Simulation summary

P substituting for one Al atom at a depth of 2.7 Å in Al-terminated γ-TiAl(110) (indices of the four-atom cell) was studied in rev-vdW-DF2, where its height of P above the clean surface's top atoms equals -2.71 Å, its displacement of P from the lattice site equals 0.02 Å, its distance from P to the nearest Al equals 2.70 Å, its distance from P to the nearest Ti equals 2.74 Å, its Bader charge of P equals -1.69 e and its largest displacement of a host atom equals 0.11 Å.
Within rev-vdW-DF2, P in place of one Si atom 0.3 Å below the Si-terminated C49-TiSi2(021) surface (axes a < c < b) (remark: the real surface would probably be partly covered by its own adatoms) is found to have a height of P above the clean surface's top atoms of -0.37 Å, a displacement of P from the lattice site of 0.11 Å, a distance from P to the nearest Si of 2.40 Å, a distance from P to the nearest Ti of 2.61 Å, a Bader charge of P of -0.99 e and a largest displacement of a host atom of 0.07 Å.
Si-terminated NbSi2(10-12) with one Nb atom 0.7 Å below the surface replaced by P (P relaxes off the site) was studied in rev-vdW-DF2, where its height of P above the clean surface's top atoms equals 0.71 Å, its displacement of P from the lattice site equals 2.03 Å, its distance from P to the nearest Si equals 2.27 Å, its distance from P to the nearest Nb equals 2.66 Å, its Bader charge of P equals -0.77 e and its largest displacement of a host atom equals 0.81 Å.
Within rev-vdW-DF2, Si-terminated ZrSi2(021) with one Zr atom 1.1 Å below the surface replaced by P (axes c < a < b, P relaxes off the site) (remark: a whole plane shifted sideways, so it may depend on the slab's size; metastable, as a structure with a displaced host atom lies lower) is found to have a height of P above the clean surface's top atoms of -1.12 Å, a displacement of P from the lattice site of 0.99 Å, a distance from P to the nearest Si of 2.26 Å, a Bader charge of P of -1.20 e and a largest displacement of a host atom of 1.16 Å.